Relaxed structures from a DFT study of interstitial N at the Si core of the Frank partial of vacancy type in SiC (P63mc)

They can include metastable forms and reference structures, such as a clean host or a free molecule. Learned potentials proposed many of the starting structures, and made any amorphous part.

The defect in the dipole's cell (C360NSi360, charge -3), relaxed in r2SCAN:
721
Lattice="15.9459 -19.0004 0.0069 16.0182 19.0004 0.1043 0 0 12.3107" pbc="T T T"
C 15.937 -9.079 0.034
Si 14.18 -8.372 0.027
Si 19.479 -8.43 0.049
C 14.202 -6.491 0.046
Si 21.263 -10.879 0.051
C 21.261 -8.983 0.058
Si 24.803 -8.028 0.074
C 19.495 -6.541 0.065
C 24.817 -6.153 0.072
Si 15.988 -5.931 0.059
Si 21.253 -5.85 0.069
C 16.036 -4.06 0.085
C 21.276 -3.989 0.083
C 10.717 -3.71 0.058
Si 17.8 -3.434 0.084
Si 12.554 -3.338 0.087
Si 23.018 -3.287 0.075
C 17.866 -1.562 0.101
Si 16.128 -0.933 0.12
Si 21.314 -0.903 0.076
C 16.106 0.932 0.135
C 21.191 0.929 0.099
Si 19.483 1.558 0.107
C 8.986 2.861 0.116
C 14.284 3.41 0.138
C 19.469 3.431 0.105
Si 10.725 3.741 0.142
Si 21.231 4.001 0.091
Si 16.022 4.057 0.119
C 10.684 5.603 0.109
Si 7.109 5.743 0.067
C 16.005 5.93 0.103
C 21.265 5.862 0.09
Si 12.452 6.373 0.108
Si 17.767 6.572 0.094
C 7.126 7.657 0.067
C 12.467 8.251 0.093
C 17.768 8.463 0.084
Si 10.658 8.683 0.086
Si 15.993 9.076 0.086
C 10.667 10.565 0.071
C 12.695 -1.513 0.16
Si 10.984 -0.871 0.213
Si 14.376 1.55 0.17
C 11.04 0.917 0.271
Si 9.217 1.016 0.382
Si 6.339 0.237 1.225
C 8.007 -3.321 1.406
Si 4.461 -2.301 1.433
C 4.495 -0.36 1.37
C 16.778 -16.762 1.495
C 18.612 -14.202 1.531
C 13.198 -14.088 1.525
Si 15.005 -13.522 1.53
C 9.726 -11.105 1.532
Si 13.279 -10.836 1.546
C 7.949 -8.387 1.51
Si 11.517 -8.152 1.544
C 6.172 -5.676 1.484
Si 7.975 -5.223 1.466
C 2.64 -2.906 1.461
Si 0.79 0.318 1.457
C 6.348 2.289 1.486
Si 2.654 2.872 1.487
Si 20.397 -13.519 1.554
C 15.029 -11.589 1.551
C 20.399 -11.583 1.579
Si 18.603 -11 1.567
C 18.602 -9.095 1.581
C 13.267 -8.937 1.558
C 23.933 -8.741 1.607
Si 16.833 -8.46 1.576
Si 22.136 -8.278 1.597
C 16.852 -6.568 1.595
C 22.158 -6.393 1.605
C 11.526 -6.268 1.556
Si 18.619 -5.933 1.603
Si 13.344 -5.835 1.585
Si 23.921 -5.626 1.609
C 18.654 -4.06 1.62
C 13.404 -3.985 1.622
C 23.956 -3.75 1.613
Si 15.187 -3.418 1.628
Si 20.407 -3.396 1.619
Si 9.822 -3.013 1.6
C 29.137 -2.961 1.605
Si 25.695 -2.84 1.611
C 20.472 -1.536 1.631
N 25.664 -1.058 1.611
Si 18.716 -0.929 1.642
Si 23.93 -0.825 1.62
C 30.905 -0.325 1.591
Si 27.146 0.105 1.611
C 23.781 0.939 1.623
Si 22.021 1.515 1.639
C 27.243 2.396 1.615
Si 29.118 2.94 1.613
Si 8.027 3.303 1.63
C 22.057 3.364 1.635
Si 23.856 3.789 1.625
Si 18.627 4.061 1.647
C 8.025 5.218 1.617
C 23.916 5.644 1.624
C 13.367 5.84 1.649
C 18.633 5.936 1.636
Si 25.745 5.986 1.628
Si 9.77 6.095 1.641
Si 15.122 6.535 1.642
Si 20.41 6.513 1.629
C 9.796 7.981 1.627
Si 7.98 8.378 1.608
C 15.124 8.42 1.628
C 20.415 8.395 1.621
Si 23.994 8.721 1.622
Si 13.33 8.938 1.628
Si 18.656 9.079 1.621
C 13.326 10.835 1.615
C 18.647 10.975 1.61
Si 11.519 11.298 1.611
Si 22.207 11.416 1.608
Si 16.865 11.632 1.61
C 11.512 13.206 1.605
C 16.853 13.549 1.599
Si 13.238 14.077 1.603
Si 18.648 14.176 1.588
Si 14.992 16.743 1.59
C 15.276 -1.553 1.662
Si 13.549 -0.916 1.696
C 13.559 0.926 1.723
C 18.651 0.935 1.654
Si 16.929 1.564 1.672
C 11.673 3.32 1.691
C 16.879 3.442 1.66
Si 13.401 3.989 1.675
C 9.96 -1.183 1.782
Si 11.82 1.505 1.784
C 8.77 -0.075 2.026
C 7.294 -0.566 2.59
Si 7.188 -2.509 2.898
Si 3.575 0.299 2.939
Si 15.865 -16.119 3.036
Si 8.851 -7.851 3.048
C 8.84 -5.952 3.023
Si 5.322 -4.943 3.016
C 5.356 -3.004 2.98
C 1.726 -0.329 2.984
C 3.584 2.233 3.015
Si 5.401 2.897 3.033
C 15.901 -14.185 3.064
Si 17.704 -13.57 3.072
Si 12.369 -13.323 3.065
C 17.711 -11.641 3.099
C 12.378 -11.396 3.082
Si 15.935 -10.982 3.092
Si 21.263 -10.878 3.123
Si 10.636 -10.577 3.071
C 15.937 -9.079 3.108
C 21.261 -8.982 3.126
C 10.603 -8.681 3.076
Si 14.18 -8.372 3.102
Si 19.479 -8.43 3.123
Si 24.803 -8.028 3.143
C 14.202 -6.491 3.122
C 19.495 -6.541 3.137
C 24.817 -6.153 3.146
Si 15.988 -5.931 3.135
Si 21.253 -5.85 3.143
Si 10.666 -5.574 3.094
C 10.717 -3.711 3.136
Si 29.976 0.323 3.139
C 30.039 2.278 3.146
C 5.377 4.873 3.085
Si 7.109 5.744 3.144
C 7.126 7.657 3.144
C 21.308 10.847 3.149
Si 19.545 11.589 3.146
C 14.163 13.482 3.146
C 19.539 13.505 3.129
Si 15.944 14.186 3.138
C 15.921 16.107 3.128
Si 17.744 16.749 3.107
Si 26.546 -5.268 3.155
C 16.036 -4.06 3.162
C 21.276 -3.99 3.151
Si 17.8 -3.434 3.162
C 26.543 -3.356 3.165
Si 12.554 -3.338 3.165
Si 23.019 -3.288 3.155
Si 28.217 -2.374 3.176
C 17.866 -1.562 3.184
C 12.695 -1.512 3.238
C 23.107 -1.43 3.184
Si 16.128 -0.933 3.202
Si 21.317 -0.903 3.186
C 28.105 -0.359 3.172
C 16.106 0.932 3.22
C 21.199 0.929 3.186
Si 19.488 1.558 3.196
C 8.984 2.861 3.194
C 24.663 3.158 3.205
Si 26.508 3.28 3.162
C 14.284 3.41 3.217
C 19.471 3.431 3.186
Si 10.724 3.741 3.22
Si 21.233 3.999 3.182
Si 16.022 4.057 3.201
C 26.59 5.23 3.162
C 10.684 5.603 3.186
C 16.005 5.93 3.183
C 21.265 5.861 3.169
Si 23.069 6.332 3.166
Si 12.452 6.373 3.186
Si 17.767 6.572 3.175
C 23.074 8.208 3.161
C 12.467 8.251 3.17
C 17.768 8.463 3.163
Si 10.658 8.683 3.165
Si 21.322 8.957 3.159
Si 15.993 9.076 3.164
C 10.667 10.565 3.151
C 15.981 10.976 3.152
Si 14.183 11.548 3.153
Si 10.984 -0.871 3.292
C 11.04 0.917 3.349
Si 14.376 1.55 3.252
Si 24.262 1.391 3.413
Si 9.217 1.016 3.46
Si 6.338 0.237 4.299
C 4.494 -0.36 4.449
Si 7.976 -5.223 4.543
C 8.008 -3.321 4.483
C 2.64 -2.906 4.539
Si 4.461 -2.301 4.513
Si 0.791 0.319 4.538
C 16.778 -16.759 4.57
C 18.613 -14.2 4.608
C 13.228 -14.047 4.601
Si 15.023 -13.499 4.607
Si 20.397 -13.518 4.631
C 15.039 -11.574 4.629
C 9.732 -11.097 4.609
Si 18.604 -10.999 4.643
Si 13.284 -10.831 4.622
C 13.268 -8.934 4.634
C 7.949 -8.386 4.587
Si 11.517 -8.151 4.62
C 11.526 -6.267 4.633
C 6.173 -5.675 4.561
C 6.348 2.289 4.563
Si 2.654 2.874 4.56
C 20.4 -11.582 4.654
C 18.602 -9.095 4.656
C 23.93 -8.742 4.682
Si 16.833 -8.46 4.652
Si 22.124 -8.298 4.674
C 16.852 -6.568 4.671
C 22.129 -6.43 4.682
Si 18.619 -5.935 4.678
Si 13.345 -5.835 4.662
Si 23.879 -5.7 4.688
C 18.656 -4.062 4.695
C 13.404 -3.985 4.7
C 23.86 -3.887 4.69
Si 15.188 -3.419 4.706
Si 20.409 -3.398 4.696
Si 9.822 -3.013 4.677
Si 25.512 -2.965 4.681
C 29.148 -2.964 4.704
C 15.276 -1.554 4.742
C 20.473 -1.542 4.72
Si 24.226 -1.088 4.689
Si 18.721 -0.931 4.727
C 30.91 -0.321 4.672
C 25.278 0.462 4.687
Si 27.19 0.514 4.681
C 18.667 0.932 4.739
Si 22.163 1.531 4.691
C 27.362 2.505 4.69
Si 29.177 3.01 4.69
Si 8.027 3.303 4.709
C 16.883 3.441 4.74
C 22.073 3.389 4.721
Si 23.863 3.838 4.738
Si 18.633 4.057 4.73
C 8.025 5.218 4.694
C 23.922 5.678 4.717
C 13.366 5.84 4.727
C 18.634 5.934 4.716
Si 25.753 5.999 4.707
Si 9.769 6.094 4.718
Si 15.121 6.535 4.72
Si 20.413 6.509 4.712
C 9.796 7.98 4.705
Si 7.981 8.377 4.684
C 15.123 8.42 4.706
C 20.416 8.393 4.7
Si 23.995 8.723 4.701
Si 13.329 8.939 4.707
Si 18.657 9.078 4.7
C 13.325 10.835 4.694
C 18.647 10.975 4.688
Si 11.518 11.298 4.691
Si 22.207 11.418 4.685
Si 16.865 11.632 4.689
C 11.512 13.208 4.689
C 16.853 13.549 4.678
Si 13.239 14.076 4.69
Si 18.649 14.177 4.665
Si 14.996 16.747 4.673
Si 13.55 -0.916 4.774
C 13.56 0.926 4.803
Si 16.941 1.563 4.755
C 11.673 3.32 4.769
Si 13.401 3.988 4.754
C 9.959 -1.182 4.859
Si 11.821 1.505 4.863
C 8.769 -0.075 5.104
C 7.292 -0.564 5.667
Si 7.188 -2.509 5.976
Si 3.572 0.298 6.017
C 14.042 -16.698 6.12
Si 15.875 -16.111 6.117
C 15.911 -14.176 6.142
Si 12.385 -13.304 6.144
Si 8.852 -7.848 6.125
C 8.84 -5.95 6.1
Si 5.323 -4.942 6.094
C 5.357 -3.004 6.058
C 1.726 -0.328 6.062
C 3.584 2.235 6.092
Si 5.402 2.902 6.111
Si 17.711 -13.564 6.151
C 17.715 -11.637 6.177
C 12.386 -11.383 6.16
Si 15.941 -10.974 6.171
Si 21.262 -10.884 6.202
Si 10.64 -10.572 6.15
C 15.939 -9.074 6.186
C 21.257 -8.992 6.207
C 10.604 -8.677 6.155
Si 14.181 -8.37 6.179
Si 19.477 -8.434 6.202
Si 24.803 -8.037 6.225
C 14.202 -6.49 6.199
C 19.489 -6.544 6.217
C 24.81 -6.168 6.226
Si 15.989 -5.931 6.213
Si 21.245 -5.859 6.222
Si 10.667 -5.574 6.171
Si 26.532 -5.257 6.228
C 16.038 -4.06 6.239
C 21.263 -3.996 6.233
C 10.717 -3.71 6.213
Si 17.803 -3.435 6.24
Si 12.554 -3.339 6.243
Si 23.005 -3.307 6.23
C 26.502 -3.33 6.227
Si 28.179 -2.333 6.226
C 23.163 -1.422 6.233
Si 21.363 -0.896 6.245
C 28.086 -0.279 6.216
Si 29.976 0.346 6.209
C 24.714 3.113 6.241
Si 26.548 3.32 6.235
C 5.376 4.874 6.162
C 26.607 5.255 6.242
Si 7.109 5.742 6.221
C 7.126 7.655 6.221
C 12.467 8.25 6.248
C 23.073 8.216 6.242
C 17.767 8.463 6.24
Si 10.658 8.68 6.242
Si 21.321 8.961 6.237
Si 15.993 9.076 6.242
C 10.667 10.561 6.229
C 21.308 10.849 6.226
C 15.981 10.976 6.23
Si 14.183 11.548 6.231
Si 19.545 11.59 6.224
C 14.164 13.481 6.226
C 19.539 13.506 6.207
Si 15.945 14.187 6.217
C 15.924 16.109 6.208
Si 17.747 16.752 6.185
C 17.868 -1.564 6.264
C 12.694 -1.513 6.316
Si 16.131 -0.935 6.28
C 16.113 0.93 6.299
C 21.27 0.924 6.253
Si 24.471 1.266 6.299
Si 14.38 1.549 6.33
Si 19.54 1.547 6.267
C 8.985 2.861 6.271
C 14.285 3.409 6.295
C 19.482 3.423 6.265
Si 10.724 3.741 6.297
Si 21.245 3.985 6.265
Si 16.023 4.056 6.278
C 10.683 5.602 6.264
C 16.004 5.93 6.26
C 21.27 5.856 6.252
Si 23.069 6.342 6.25
Si 12.451 6.372 6.263
Si 17.766 6.571 6.253
Si 10.983 -0.871 6.369
C 11.039 0.917 6.427
Si 9.217 1.016 6.537
Si 6.339 0.237 7.38
C 4.494 -0.359 7.526
C 6.173 -5.674 7.639
Si 7.976 -5.222 7.621
C 8.007 -3.321 7.561
C 2.642 -2.905 7.617
Si 4.462 -2.3 7.588
Si 0.789 0.322 7.613
C 6.347 2.29 7.641
Si 2.656 2.875 7.642
C 16.783 -16.756 7.651
C 18.615 -14.199 7.687
C 13.236 -14.036 7.68
Si 15.03 -13.493 7.685
Si 20.398 -13.519 7.71
C 15.043 -11.569 7.707
C 20.4 -11.584 7.734
C 9.732 -11.093 7.687
Si 18.605 -10.999 7.723
Si 13.288 -10.826 7.702
C 18.601 -9.095 7.736
C 13.27 -8.93 7.714
Si 16.833 -8.458 7.732
C 7.951 -8.381 7.665
Si 11.517 -8.149 7.699
C 11.526 -6.266 7.712
Si 13.345 -5.835 7.741
C 30.902 -0.314 7.747
Si 18.65 14.177 7.744
Si 14.986 16.752 7.745
C 23.928 -8.746 7.762
Si 22.122 -8.302 7.752
C 16.851 -6.567 7.75
C 22.126 -6.434 7.761
Si 18.618 -5.934 7.758
Si 23.876 -5.704 7.764
C 18.656 -4.061 7.775
C 13.405 -3.985 7.778
C 23.854 -3.888 7.769
Si 15.188 -3.419 7.783
Si 20.409 -3.395 7.775
Si 9.822 -3.013 7.755
Si 25.502 -2.957 7.768
C 29.125 -2.943 7.761
C 15.274 -1.555 7.817
C 20.497 -1.537 7.787
Si 24.239 -1.069 7.772
Si 18.739 -0.932 7.797
C 25.349 0.452 7.768
Si 27.221 0.525 7.764
C 18.691 0.93 7.809
Si 22.265 1.482 7.798
Si 16.956 1.562 7.827
C 27.377 2.526 7.771
Si 29.19 3.024 7.769
Si 8.027 3.303 7.785
C 11.672 3.32 7.846
C 16.885 3.439 7.815
C 22.102 3.353 7.791
Si 23.886 3.803 7.779
Si 13.401 3.988 7.831
Si 18.634 4.054 7.801
C 8.024 5.217 7.772
C 23.932 5.658 7.779
C 13.366 5.839 7.805
C 18.633 5.933 7.791
Si 25.757 6.003 7.783
Si 9.769 6.093 7.796
Si 15.12 6.535 7.797
Si 20.41 6.512 7.784
C 9.796 7.979 7.782
Si 7.98 8.374 7.763
C 15.122 8.42 7.783
C 20.414 8.395 7.776
Si 23.996 8.729 7.778
Si 13.328 8.939 7.784
Si 18.656 9.079 7.776
C 13.323 10.836 7.77
C 18.647 10.975 7.765
Si 11.515 11.301 7.766
Si 22.207 11.419 7.763
Si 16.866 11.632 7.766
C 11.505 13.216 7.76
C 16.856 13.549 7.754
Si 13.232 14.087 7.759
C 9.959 -1.183 7.937
Si 13.548 -0.917 7.851
C 13.559 0.925 7.878
Si 11.82 1.505 7.94
C 8.77 -0.075 8.181
C 7.293 -0.566 8.745
C 5.357 -3.004 9.136
Si 7.188 -2.509 9.054
C 1.725 -0.328 9.139
Si 3.574 0.3 9.094
C 14.042 -16.698 9.201
Si 15.876 -16.109 9.197
C 15.91 -14.175 9.221
Si 17.71 -13.565 9.23
Si 12.385 -13.304 9.222
C 12.386 -11.384 9.237
Si 10.639 -10.572 9.229
C 10.604 -8.677 9.234
Si 8.852 -7.848 9.204
C 8.84 -5.95 9.179
Si 10.667 -5.574 9.25
Si 5.323 -4.942 9.172
Si 24.474 1.266 9.232
C 3.584 2.234 9.172
Si 5.4 2.898 9.19
C 5.377 4.873 9.242
C 17.715 -11.638 9.256
Si 15.941 -10.974 9.251
Si 21.262 -10.883 9.282
C 15.939 -9.074 9.267
C 21.257 -8.992 9.287
Si 14.181 -8.37 9.26
Si 19.477 -8.433 9.281
Si 24.803 -8.037 9.303
C 14.202 -6.49 9.279
C 19.489 -6.544 9.296
C 24.81 -6.168 9.304
Si 15.989 -5.931 9.292
Si 21.245 -5.859 9.301
Si 26.532 -5.258 9.305
C 16.038 -4.06 9.318
C 21.263 -3.996 9.312
C 10.717 -3.71 9.291
Si 17.803 -3.435 9.317
Si 12.554 -3.339 9.32
Si 23.005 -3.307 9.309
C 26.502 -3.331 9.307
Si 28.18 -2.332 9.298
C 17.868 -1.564 9.332
C 23.163 -1.421 9.315
Si 21.363 -0.897 9.328
C 28.084 -0.279 9.306
Si 29.973 0.344 9.295
C 21.27 0.925 9.345
Si 19.539 1.548 9.346
C 8.983 2.861 9.349
C 24.711 3.112 9.313
Si 26.547 3.319 9.314
C 19.481 3.424 9.337
Si 21.243 3.987 9.317
C 26.606 5.253 9.322
C 10.683 5.602 9.342
Si 7.109 5.743 9.3
C 16.004 5.93 9.336
C 21.269 5.856 9.317
Si 23.069 6.342 9.309
Si 12.452 6.372 9.341
Si 17.766 6.571 9.327
C 7.125 7.655 9.301
C 12.467 8.25 9.326
C 23.073 8.216 9.313
C 17.767 8.463 9.317
Si 10.658 8.68 9.319
Si 21.321 8.961 9.312
Si 15.993 9.076 9.319
C 10.667 10.56 9.304
C 21.308 10.849 9.303
C 15.98 10.976 9.307
Si 14.183 11.548 9.305
Si 19.545 11.59 9.301
C 14.164 13.481 9.293
C 19.54 13.506 9.285
Si 15.945 14.187 9.289
C 15.924 16.109 9.277
Si 17.745 16.75 9.26
C 12.694 -1.513 9.393
Si 10.983 -0.871 9.447
Si 16.13 -0.935 9.352
C 16.112 0.93 9.367
Si 14.38 1.549 9.402
C 14.285 3.409 9.371
Si 10.724 3.741 9.375
Si 16.023 4.056 9.352
C 11.039 0.917 9.504
Si 9.216 1.016 9.615
Si 6.338 0.237 10.454
C 8.007 -3.321 10.639
C 4.494 -0.36 10.604
C 16.778 -16.759 10.73
C 7.949 -8.386 10.743
C 6.173 -5.675 10.717
Si 7.976 -5.223 10.7
C 2.64 -2.906 10.693
Si 4.461 -2.301 10.668
Si 0.79 0.318 10.694
C 6.348 2.289 10.719
Si 2.654 2.874 10.719
C 18.613 -14.2 10.766
C 13.227 -14.048 10.759
Si 15.023 -13.5 10.764
Si 20.397 -13.518 10.79
C 15.039 -11.575 10.785
C 20.4 -11.582 10.814
C 9.732 -11.097 10.765
Si 18.604 -10.999 10.802
Si 13.284 -10.832 10.782
C 18.602 -9.095 10.816
C 13.268 -8.934 10.793
C 23.93 -8.742 10.842
Si 16.833 -8.46 10.812
Si 22.124 -8.298 10.83
Si 11.517 -8.151 10.778
C 16.852 -6.568 10.83
C 22.129 -6.43 10.839
C 11.526 -6.268 10.79
Si 18.619 -5.935 10.837
Si 13.345 -5.835 10.819
Si 23.879 -5.7 10.842
C 23.859 -3.886 10.848
Si 9.822 -3.013 10.833
C 29.147 -2.964 10.818
C 30.908 -0.322 10.822
Si 27.187 0.514 10.847
Si 29.176 3.01 10.849
Si 23.861 3.837 10.822
C 23.922 5.677 10.842
Si 7.981 8.377 10.842
C 13.325 10.835 10.847
C 18.647 10.975 10.842
Si 11.518 11.298 10.84
Si 22.207 11.417 10.841
Si 16.865 11.632 10.843
C 11.512 13.207 10.831
C 16.853 13.549 10.831
Si 13.239 14.076 10.828
Si 18.649 14.177 10.82
Si 14.996 16.746 10.814
C 18.656 -4.062 10.855
C 13.404 -3.985 10.855
Si 15.188 -3.419 10.86
Si 20.409 -3.398 10.853
Si 25.512 -2.965 10.855
C 15.276 -1.554 10.893
C 20.472 -1.542 10.853
Si 24.225 -1.089 10.859
Si 13.549 -0.916 10.927
Si 18.72 -0.931 10.868
C 25.269 0.465 10.852
C 18.664 0.932 10.878
Si 22.147 1.536 10.908
Si 16.939 1.564 10.899
C 27.36 2.504 10.851
Si 8.027 3.303 10.865
C 11.672 3.32 10.924
C 16.882 3.441 10.89
C 22.069 3.392 10.861
Si 13.401 3.988 10.907
Si 18.632 4.058 10.873
C 8.025 5.218 10.85
C 13.367 5.84 10.882
C 18.634 5.935 10.866
Si 25.752 5.998 10.86
Si 9.77 6.094 10.873
Si 15.121 6.535 10.874
Si 20.412 6.51 10.856
C 9.796 7.98 10.86
C 15.123 8.42 10.861
C 20.416 8.394 10.852
Si 23.995 8.722 10.855
Si 13.33 8.938 10.861
Si 18.657 9.078 10.853
C 9.959 -1.182 11.015
C 13.559 0.926 10.953
Si 11.82 1.505 11.016
C 8.769 -0.075 11.259
C 7.292 -0.565 11.822
Si 7.188 -2.509 12.131
Si 24.253 1.39 12.137
Si 5.323 -4.943 12.249
C 5.357 -3.005 12.213
C 1.726 -0.329 12.217
Si 3.573 0.296 12.173
C 3.584 2.233 12.249
Si 15.863 -16.121 12.277
C 15.901 -14.186 12.299
Si 17.705 -13.568 12.309
Si 12.368 -13.325 12.301
C 17.711 -11.641 12.334
C 12.378 -11.397 12.315
Si 15.935 -10.982 12.33
Si 10.636 -10.578 12.307
C 10.603 -8.681 12.312
Si 8.851 -7.851 12.281
C 8.84 -5.952 12.257
Si 10.666 -5.574 12.327
Si 28.214 -2.376 12.348
Si 5.402 2.901 12.267
C 5.377 4.873 12.32
Si 17.746 16.751 12.337
Si 26.546 -5.269 12.378
C 26.543 -3.358 12.368
C 23.106 -1.428 12.366
C 28.101 -0.358 12.351
Si 29.977 0.325 12.365
C 30.039 2.278 12.383
C 24.662 3.155 12.351
Si 26.507 3.28 12.387
C 26.589 5.229 12.401
Si 23.069 6.331 12.394
C 23.074 8.208 12.394
Si 21.321 8.957 12.39
C 21.308 10.847 12.381
C 15.981 10.976 12.385
Si 14.183 11.548 12.383
Si 19.544 11.589 12.379
C 14.163 13.481 12.373
C 19.538 13.505 12.362
Si 15.944 14.186 12.369
C 15.921 16.108 12.357
